{"compound": "monoclinic Al2 As1 Ga2 P1 Sb2", "space_group": "C2", "method": "PBEsol", "bulk modulus K [GPa]": 64}
{"compound": "tetragonal magnesium thiogallate", "space_group": "P-42m", "method": "PET-OMat-S (machine-learned potential)", "bulk modulus K [GPa]": 45}